| Crystal | Space group | System | Theory | Remark | Result |
|---|---|---|---|---|---|
| RuNi2Cu2 | R-3m | - | vdW-DF3-opt1 | - | density of states within about 0.2 eV of the Fermi level 0.872 states/eV per atom |
| Eu2Cu3AuGe4 | C222, #21 | - | SevenNet-l3i5 (machine-learned potential) | - | volume 18.9 Å³ per atom |
| In5Al2NP6 | P1, #1 | - | DFT-r2SCAN | - | lattice constant a 3.992 Å; lattice constant b 8.879 Å; lattice constant c 9.815 Å |
| CdHg3Se3Te | R3m, #160 | - | DFT-HSE06 | - | computed gap between filled and empty levels 0.168 eV |
| Pd9ZnBi2 | P4/mmm, #123 | - | r2SCAN+SOC | - | density of states within about 0.4 eV of the Fermi level 0.490 states/eV per atom |
| TiSiGe | Pm | - | DFT-PBEsol | - | elastic Debye temperature 565.0 K |
| indium gallium zinc oxide (InGaZnO4) | R3m, #160 | Pb dopant on an In site (Pb_In), site fraction 1/4 | DFT-r2SCAN | - | substitution energy 2.79 eV |
| (100) CoNbGe2 surface | P4/nmm, #129 | 12.9 Å thick film | BEEF-vdW | doubtful: it includes the strain energy of another functional's geometry | surface energy 1.80 J/m² |
| MoRu2 | - | (0001) film, ~13 Å thick, outermost Ru replaced by Ni | WC | - | work function 4.04 eV |
| TaMo2 | I4/mmm | neutral Ta vacancy, 27-atom cell | optB88-vdW | - | density of states within about 0.4 eV of the Fermi level 0.658 states/eV per atom |
| LaYAgAl | P4mm, #99 | Pb dopant on an Al site (Pb_Al), site fraction 1/8 | TM | doubtful: it includes the strain energy of another functional's geometry | substitution energy -0.32 eV |
| GdPd2Si2 | Fmmm, #69 | - | DFT-r2SCAN | - | density of states within about 0.4 eV of the Fermi level 0.473 states/eV per atom; spin polarisation near the Fermi level -7.36 %; shear modulus (Hill average) 60.38 GPa; Young's modulus (Hill average) 158.2 GPa; largest spin moment on one atom 7.117 μB; Poisson's ratio (Hill average) 0.310 |
| HfTi2Pt4Sb4 | I-42m | Zr substituting for Ti, 1 in 8 | HISS | - | computed widest gap near the Fermi level 1.487 eV; computed gap between filled and empty levels 1.487 eV |
| Pt4Cu2Al9 | P3m1, #156 | In dopant on an Al site (In_Al) (site 6 of 9), site fraction 1/27 | DFT-PBEsol | - | density of states within about 0.4 eV of the Fermi level 0.202 states/eV per atom |
| In2SnTeO8 | Cmmm | Al substituting for Sn, 1 in 4 | DFT-PBEsol | - | computed widest gap near the Fermi level 0.645 eV; computed gap between filled and empty levels 0.000 eV |
| TeO3 | - | Cl substituting for O in a sheet, 1 in 24 | DFT-PBEsol | doubtful | work function 6.54 eV |
| Y2CuNi3Ge4 | P-4m2, #115 | - | HISS | - | density of states within about 0.4 eV of the Fermi level 0.296 states/eV per atom |
| (11-20) CoCu2Al4 surface | R-3m, #166 | 4.1 Å thick film | PBEsol+DMFT | - | largest lasting moment of a d shell in the paramagnet 1.103 μB; largest instantaneous moment of a d shell 1.652 μB; mass enhancement of the quasiparticles 2.192 |
| CrAl4 | - | (101) film, t_film ≈ 12 Å, surface ∥ parent {215}_tet, Au replacing the outermost Al | vdW-DF | - | magnetic moment 0.35 μB per atom |
| Ca5In2 | C2/c, #15 | Zn dopant on an In site (Zn_In), site fraction 1/8 | vdW-DF3-opt1 | doubtful: it includes the strain energy of another functional's geometry | substitution energy 1.04 eV |
| Co3Pd | P-6m2 | - | DFT-r2SCAN | - | volume 12.0 Å³ per atom |
| GaB2P2Sb | P3m1, #156 | - | DFT-PBEsol | - | computed gap between filled and empty levels 0.108 eV |
| ruthenium triiodide (RuI3) | - | Pt dopant on a Ru site (Pt_Ru) in a sheet, site fraction 1/8 | DFT-PBEsol | - | lattice constant a 6.812 Å; height between the outermost atoms 3.021 Å; mean distance from the doped site to its 6 nearest neighbours 2.676 Å; change in area per atom 0.773 % |
| YSc3CNS2 | C2/m, #12 | - | PET-OMat-S (machine-learned potential) | - | volume 15.8 Å³ per atom |